DFT results

r2SCAN predicts that Cs$_2$Mn$_2$C$_{12}$O$_{12}$·2H$_2$O (P2$_1$/c) has a largest site-resolved magnetic moment of 4.22 μB, a net magnetization of 0.00 T and an energy of the lowest non-ferromagnetic order relative to the ferromagnetic state of -4 meV per magnetic atom.
PBEsol gives LaSi (Cmcm) a rigidity modulus of 46 GPa and a modulus of elasticity of 113 GPa.
r2SCAN+rVV10 predicts that Mg$_2$Ca$_2$As$_2$O (I4/mmm) has an atomic volume of 18.8 Å3/atom.
r2SCAN gives Zr4O5N2 (I4cm) a rigidity modulus of 115 GPa and a modulus of elasticity of 296 GPa.
the study of adsorption in HSE06 (starting from r2SCAN+rVV10's structures) predicts that alpha-SnO(001) surface (P4/nmm) has a HSE06 adsorption energy of CO of 0.00 eV.
r2SCAN predicts that CuTbO$_2$ (R$\bar{3}$m) (remark: 4f moments left out) has a net magnetic moment μ of 0.00 Bohr magnetons per atom.
DD-RSH-CAM with spin-orbit coupling predicts that AgC2O2 (P21/c) has a calculated VBM–CBM gap of 3.69 eV.
r2SCAN predicts that a B$_\text{i}$ center in Hf$_4$CN$_3$ (R$\bar{3}$m) (remark: with one N atom pushed out of its site) has an interstitial boron binding energy of -2.89 eV and a relaxation volume of one B interstitial of 14.0 Å^3.
r2SCAN+rVV10 gives Mg5SeS4 (I4/mmm) an atomic volume of 18.1 Å3/atom.
r2SCAN gives Hf$_3$MgN$_4$ (I4/mmm) an average surface energy γ$_{avg}$ of the Wulff particle of 1.64 J/m², a flatness of the Wulff construction of 1.05, an equilibrium crystal shape (ECS) elongation of 1, a particle sphericity from the Wulff construction of 0.82 and a formation energy of a 5 nm nanoparticle of -1.641 eV/atom.
r2SCAN+rVV10 predicts that a neutral Ag vacancy in Y2AgTe (Cmcm) has a change in net spin moment caused by a single vacancy of 1.01 μB.
r2SCAN gives Cu$_2$MgLa$_2$(110) surface (P4/mbm) a WF of 3.18 eV.